Calculated properties

ωB97X-D3(BJ) run on the transition state of the gas-phase addition WOCl4 + HCOOH → W(HCOO)(OH)Cl4, singlet path finished: breaking H–O bond length = 3.90 Å, bond order (Mayer) of the H–O bond undergoing cleavage = 0.00, W···O separation in the nascent bond = 1.89 Å, W–O Mayer bond order (forming bond) = 1.05, H···O separation in the nascent bond = 0.96 Å, H–O Mayer bond order (forming bond) = 0.91
G0W0@ωB97X-D3(BJ)//ωB97X-D3(BJ) run on gaseous MoO2(Me-amd), name: (N,N'-dimethylacetamidinato)dioxomolybdenum (remark: not checked against measurements) finished: binding energy of occupied level 7, counted from the highest, with levels of like energy grouped = 11.7 eV, binding energy of occupied level 8, counted from the highest, with levels of like energy grouped = 12.0 eV, binding energy of occupied level 9, counted from the highest, with levels of like energy grouped = 12.3 eV, binding energy of occupied level 10, counted from the highest, with levels of like energy grouped = 13.0 eV, binding energy of occupied level 11, counted from the highest, with levels of like energy grouped = 13.1 eV, binding energy of occupied level 12, counted from the highest, with levels of like energy grouped = 13.3 eV
RPBE//rev-vdW-DF2 run on dissociation of adsorbed CH3CH2I into adsorbed CH2CH2I and H on CO-precovered Ru(0001) (9.8 CO per nm²), supercell area of 1.02 nm² (remark: only an estimate, as no saddle converged; further bonds break past the saddle; the reactant is unbound in this method, so this means little) finished: activation barrier relative to the adsorbed reactant = 1.79 eV
PBEsol ΔSCF on r2SCAN+rVV10 geometries run on OH/H-terminated Ge(100)-(2×1) (one of each per dimer, all OH on the same side of the dimer row), surface Ge atom (bonded to 3 Ge, and to Cl of the adsorbate; 1.7 Å below the adsorbate-free surface's top heavy atom) beside reacted Cl2 (split into Cl (on Ge) and Cl (with no bond to the surface)), adsorbed at a surface density of 0.78 × 10¹⁴ per cm² (remark: a 3p hole stands in for the 3d one; other products may be lower) finished: Ge 3d5/2 binding energy (referenced to the vacuum level of the adsorbate-free surface, calibrated to one measured line) = 34.34 eV, Ge 3d5/2 binding energy shift relative to the substrate peak = 0.47 eV
PBEsol run on tin at the symmetric [-111] tilt boundary Σ7 (321) of bcc molybdenum, GB solute coverage = 1.08 atoms nm⁻² (remark: the same calculation in r2SCAN missed its lab check) finished: E_seg at the most stable site (reference: most stable site in bulk Mo, negative = bound) = -0.91 eV
PBEsol ΔSCF on r2SCAN+rVV10 geometries run on bare β-Si3N4(0001), C atom (in CH3; bonded to 3 H, and to Si of the surface) of reacted SiHMe3 (split into C2H7Si (on N and Si) and CH3 (on Si)), coverage 0.67 per nm² (remark: not checked against measurements; the surface is metastable, as it has a lower form; other products may be lower) finished: core-level C 1s binding-energy shift (relative to C bonded to 3 H and Si in gaseous SiHMe3) = -0.66 eV
HSE06 run on interstitial-type Zn defect near the boundary of non-crystalline HfO2 on non-crystalline InGaZn4O7, 3.9 Å into the amorphous InGaZn4O7 from interface 2, bonded to 4 O at charge +2, Fermi level at the VBM of amorphous InGaZn4O7, against hcp Zn (remark: one site in one model; the defect moves or rebonds away from this site; a hybrid's energy for a metal is a doubtful reference; not checked against measurements) finished: formation energy (q = +2) = -5.43 eV
rev-vdW-DF2 run on (101)-oriented alpha-cristobalite SiO2 with 4.9 Q3 Si-OH surface sites per nm², band of the antisymmetric deformation of CH3 bonded to N (4 modes per cell) at the reacting site after the step O-HfCl3* + Me2NNH2 → O-HfCl2(NHNMe2)* + HCl (earlier: HfCl4 binds at O-H and loses Cl as HCl), 1.6 nm² surface cell (remark: not checked against measurements; the product may have lower forms) finished: integrated IR absorption intensity per cell, polarised along the surface normal = 14 km/mol
harmonic transition-state theory on rev-vdW-DF2 run on *HCHO → *CH2 + *O over Ir(100) (remark: this method missed its lab check on barriers) finished: log₁₀ of the forward rate constant kf (s⁻¹) at 200 °C = 4.6, log₁₀ of the forward rate constant kf (s⁻¹) at 300 °C = 6.2, log₁₀ of the forward rate constant kf (s⁻¹) at 400 °C = 7.3, log10 of the reverse reaction rate per site in s⁻¹ at unit coverages and 300 °C = 4.1, log10 of the reaction probability per gas-surface collision at 300 °C = 0.0
r2SCAN run on Al2O3/4H-SiC(0001) interface with one nearby Si atom replaced by C, 4.2 Å into the 4H-SiC from interface 1, the Si face, (0001), of 4H-SiC against Al2O3, at a site bonded to 4 C, Fermi level at the VBM of 4H-SiC, against graphite and Si (remark: one site in one model; not checked against measurements) finished: formation energy (q = 0) = 3.85 eV
PBEsol + non-self-consistent spin-orbit coupling on rescaled r2SCAN geometries run on MoP [P-6m2], free-standing 1.13 nm thick (11-20) film, 7 atomic layers, with 5.6 Cl atoms/nm² adsorbed in an ordered layer on the top face, 300 K, current along [1-100] (remark: not checked against measurements; functionals differ widely on its moments; the adsorbed atoms are so close that they probably repel and overlap; run without spin, though it may be magnetic) finished: ballistic conductance per unit width = 4.72 G₀/nm, specific ballistic conductance Gb/A = 0.325 ×10¹⁵ S/m², Sharvin conductance per unit area relative to the bulk value = 0.525, CRTA conductivity divided by the bulk value at identical τ = 0.173, fraction of the adsorbate-free film's ballistic conductance along the same lattice direction = 1.38
r2SCAN on r2SCAN+rVV10 geometries run on pristine Cu(111), surface Cu atom (bonded to 9 Cu, and to N of the adsorbate; 0.2 Å above the adsorbate-free surface's top heavy atom) beside intact adsorbed tBuNH2, adsorbed at a surface density of 1.14 × 10¹⁴ per cm² finished: ground-state partial charge on Cu from Bader analysis = 0.17 e, QTAIM charge of Cu in the presence of the core hole, including the hole's charge = 0.67 e
HSE06 run on interstitial H in amorphous In-Ga-Zn oxide (In:Ga:Zn = 4:1:1), 174-atom sample no. 7 (remark: a learned potential made the glass; the activation energy is too high, to judge by measurements; corrected for the glass's own relaxation) finished: effective long-range hopping barrier with the deepest site as energy zero, charge +1 = 0.92 eV
PBE0-D3(BJ)/SMD//B3LYP-D4 run on Si(SiH3)F2-H + HF + H3O⁺ (aq), Si-H bond cleavage (Si cluster), explicit solvation by 3 extra waters, 1 molar etchant in preassociated form, associative channel (remark: this method missed its lab check) finished: Gibbs free energy barrier at 25 °C (largest rise from the reactants or any preceding minimum) = 65.0 kJ/mol, log10(k_Eyring/s⁻¹) per bond at 25 °C with 1 mol/L pre-associated etchant = 1.4
DD-PBE0 on HSE06 geometries run on corundum (alumina), fluorine–fluorine complex (FO–FO), charge -1, spin 1/2, about C1 symmetry, nucleus: Al with 1 F at 1.89 Å and 2 O at 1.89 to 1.93 Å, with the most spin (remark: this charge is never the stable one; the isotropic part lacks core polarization) finished: isotropic ²⁷Al HFCC = 4.64 MHz, ²⁷Al dipolar hyperfine coupling b (A∥ = a_iso + 2b) = 34.2 MHz
r2SCAN run on Si vacancy with added 3 H near the interface of SiO2 on Si0.75Ge0.25(001) strained to Si, distance from interface 1 into the Si0.75Ge0.25: 3.5 Å (remark: one site in one model; a nearby site is lower; a lower state of another sort isn't counted; includes a wider rearrangement of the stack; not checked against measurements) finished: EB (positive = exothermic binding) from 3 atomic H, same charge 0 on both sides of the reaction = 9.13 eV, EB (positive = exothermic binding) from 3 atomic H, same charge -1 on both sides of the reaction = 9.02 eV, binding energy relative to 3 free H atoms (positive if bound), Fermi level at the VBM of Si0.75Ge0.25 = 9.13 eV, Eb relative to 3 isolated H atoms (Eb > 0 if bound), EF at midgap of Si0.75Ge0.25 = 9.08 eV
HSE06 band edges on the r2SCAN+rVV10 line-up run on metal-ferroelectric-metal stack of (111)-oriented Pca2_1 Hf0.5Zr0.5O2 and Ir(111) electrodes at zero bias, 6 cation planes thick, ordered alloy, fcc Ir strained to fit the film, abrupt single-domain model, polarization counted from cubic fluorite, with 1 O removed for each outermost cation at its top interface, polarized away from the top interface (remark: this method missed its lab check) finished: electron injection barrier at the electrode from which the polarization points away = 2.05 eV, φBn at the interface where P points from the film into the electrode = 2.61 eV, hole barrier height for polarization directed away from the interface = 3.69 eV, hole Schottky barrier height with polarization pointing toward the interface = 3.12 eV
r2SCAN run on tungsten carbide [P-6m2, hexagonal], WC-type, equibiaxial tensile strain in the (11-20) plane, relaxed along the plane normal (remark: past the first instability in r2SCAN) finished: lowest vibrational frequency of a small supercell biaxially strained by 12% (rigid translations removed, imaginary shown as negative) = 2.50 THz
ωB97X-D3(BJ) run on gas-phase reaction BBr3 + CH3CH2OH → BBr2OCH2CH3 + HBr finished: length of the first reactant's boron–bromine bond undergoing reaction = 1.89 Å, MBO of the reacting B–Br bond in reactant 1 = 1.38, Hirshfeld charge of B in the first reactant = 0.09 e, separation between the H and O atoms of the second reactant's reacting bond = 0.96 Å, Mayer's bond order for the reacting hydrogen-oxygen bond in the second-listed reactant = 0.98
RPBE//r2SCAN+rVV10 run on SrF2(111), reaction Sr(CO)* + 2 F* → Sr vacancy + SrF2(CO)(g) at a top Sr atom (originally bonded to 7 F), 1.29 nm² supercell (remark: not checked against measurements) finished: etch product desorption energy = 4.87 eV
r2SCAN run on rhenium [P63/mmc, hexagonal], suspended 0.48 nm diameter [10-10]-oriented nanowire, 6-atom repeat unit (remark: not checked against measurements; magnetic here, unlike the bulk, perhaps spuriously) finished: excess energy with respect to bulk at 0 K = 2.660 eV atom⁻¹, (E − E_bulk)/A at 0 K (A the nominal surface area) = 3.51 J/m²
HSE06 run on gallium nitride, iron–boron complex (FeGa–BGa), charge 0, spin 5/2, about C1 symmetry, nucleus: Ga with 4 N at 1.94 to 1.95 Å, 3.17 Å from the atom with the most spin (remark: the isotropic part lacks core polarization) finished: gallium-69 hyperfine parameter along the principal axis of weakest coupling = 4.82 MHz, gallium-69 hyperfine parameter along the principal axis of second-strongest coupling = 5.57 MHz, ⁶⁹Ga A-tensor eigenvalue of largest magnitude = 8.32 MHz
r2SCAN run on amorphous oxide of In and Ga in the atomic ratio 2:1, O atom (bonded to 3 In and 1 Ga; 3.74 Å from the defect) at an O vacancy holding one H (charge -1; as H on metal; the missing O was bonded to 2 In and 1 Ga; nearest metals Ga at 1.5 Å, In at 2.0 Å, In at 2.6 Å, In at 3.2 Å and Ga at 3.2 Å) (remark: not checked against measurements; a learned potential made the glass; it may ionize in a larger cell; metals trap two of the electrons, and in HSE06 such forms are almost never as stable as charge +1; without the cell's charged background, about 0.2 eV higher per unit of positive charge; with the core hole its sign may differ) finished: initial-state contribution to the O 1s binding energy shift from the average over O atoms in the defect-free film = -0.34 eV, change in the atom's initial-state O 1s binding energy on introducing the defect = -0.19 eV
LDA run on α-PbO2-type TiO2 supercell (16 formula units) containing 1 Lu_Ti and 1 F_O substitutional defects, lowest-energy configuration found, zero stress (remark: the same calculation in r2SCAN+rVV10 missed its lab check; the rutile cell can't hold a distortion that may lower it; these methods wrongly put other TiO2 phases below rutile; the α-PbO2-type cell's phonons weren't tested) finished: energy with the rutile phase taken as zero = -34.0 meV per formula unit